CdAlGaS4 (C2, No. 5) / mBJ / CBM effective mass 0.31 m_e